Calculated properties

Compound & Symmetry & System & Theory & Maximum first-shell bond length around sulfur [Å] & Volumetric strain [%] \\
\hline
carbon disulfide (CS$_2$) & No. 64 & under 1 GPa pressure & HSE06+D3 & 1.541 & -15.27 \\